Simulation summary

[optB88-vdW] MgMnIn4Se8 (#160) (remark: not the ground state): density of states within about 0.4 eV of the Fermi energy = 0.142 states/eV per atom, spin polarization around the Fermi energy = 68.40 %, largest atomic spin magnetic moment = 4.212 Bohr magnetons